r2SCAN run on orthorhombic WRh2 (space group Pnma, No. 62) finished: avg. Bader vol. (W) = 13.4 Å^3, avg. Bader vol. (Rh) = 14.7 Å^3
r2SCAN+rVV10 run on monoclinic In2Se5 (space group Cc, No. 9) finished: avg. Bader vol. (In) = 19.6 Å^3, avg. Bader vol. (Se) = 30.9 Å^3
r2SCAN run on orthorhombic Ca6Mg5Ga (space group Immm, No. 71) finished: avg. Bader vol. (Ca) = 17.7 Å^3, avg. Bader vol. (Mg) = 41.0 Å^3, avg. Bader vol. (Ga) = 47.5 Å^3
r2SCAN run on orthorhombic Y3Ir2Si2 (space group Pbcm, No. 57) finished: avg. Bader vol. (Y) = 16.0 Å^3, avg. Bader vol. (Ir) = 27.4 Å^3, avg. Bader vol. (Si) = 20.3 Å^3
r2SCAN run on tetragonal CsK2TaO4 (space group I-42m, No. 121) finished: avg. Bader vol. (Cs) = 36.6 Å^3, avg. Bader vol. (K) = 20.8 Å^3, avg. Bader vol. (Ta) = 12.6 Å^3, avg. Bader vol. (O) = 20.4 Å^3
r2SCAN run on monoclinic Ba3Rh2Au2 (space group C2/m, No. 12) finished: avg. Bader vol. (Ba) = 28.5 Å^3, avg. Bader vol. (Rh) = 25.7 Å^3, avg. Bader vol. (Au) = 36.6 Å^3
r2SCAN+rVV10 run on C14H10ClN3O3S (space group P-1) finished: avg. Bader vol. (C) = 9.9 Å^3, avg. Bader vol. (H) = 5.5 Å^3, avg. Bader vol. (O) = 16.4 Å^3, avg. Bader vol. (N) = 11.4 Å^3, avg. Bader vol. (S) = 29.9 Å^3, avg. Bader vol. (Cl) = 29.6 Å^3
r2SCAN run on Ca2Rh5B2Sb (space group P4/mbm) finished: avg. Bader vol. (Ca) = 11.4 Å^3, avg. Bader vol. (Rh) = 17.5 Å^3, avg. Bader vol. (B) = 8.0 Å^3, avg. Bader vol. (Sb) = 19.2 Å^3
r2SCAN run on tetragonal MoCrNi14 (space group P4/mmm, No. 123) finished: avg. Bader vol. (Mo) = 12.6 Å^3, avg. Bader vol. (Cr) = 9.6 Å^3, avg. Bader vol. (Ni) = 10.9 Å^3
r2SCAN+rVV10 run on triclinic C14H13Cl2NO2S (space group P-1, No. 2) finished: avg. Bader vol. (C) = 10.3 Å^3, avg. Bader vol. (H) = 6.3 Å^3, avg. Bader vol. (O) = 17.6 Å^3, avg. Bader vol. (N) = 13.0 Å^3, avg. Bader vol. (S) = 5.9 Å^3, avg. Bader vol. (Cl) = 29.1 Å^3
r2SCAN run on orthorhombic Th2Hg3Sn3 (space group Pmmm, No. 47) finished: avg. Bader vol. (Th) = 24.1 Å^3, avg. Bader vol. (Hg) = 26.1 Å^3, avg. Bader vol. (Sn) = 27.2 Å^3
r2SCAN run on Y5IrAg4 (space group P4/mmm) finished: avg. Bader vol. (Y) = 16.4 Å^3, avg. Bader vol. (Ir) = 29.7 Å^3, avg. Bader vol. (Ag) = 29.6 Å^3
r2SCAN+rVV10 run on C3H8ON2 (space group P21212) finished: avg. Bader vol. (C) = 7.2 Å^3, avg. Bader vol. (H) = 5.7 Å^3, avg. Bader vol. (O) = 16.8 Å^3, avg. Bader vol. (N) = 14.0 Å^3
r2SCAN run on orthorhombic Zr5Pd3 (space group Pmmm, No. 47) finished: avg. Bader vol. (Zr) = 17.2 Å^3, avg. Bader vol. (Pd) = 23.1 Å^3
r2SCAN run on HoIr2 (space group Fd-3m) finished: avg. Bader vol. (Ho) = 14.6 Å^3, avg. Bader vol. (Ir) = 19.2 Å^3
r2SCAN run on monoclinic La2FeN3 (space group C2/c, No. 15) finished: avg. Bader vol. (La) = 19.0 Å^3, avg. Bader vol. (Fe) = 9.7 Å^3, avg. Bader vol. (N) = 14.4 Å^3